According to r²SCAN+rVV10, an individual Ti adatom on Cu(111) at +1.5% (tensile) in-plane biaxial strain (remark: this method missed its lab check on metal adatoms) has an adsorption energy from the free atom (negative if bound) of -3.420 eV.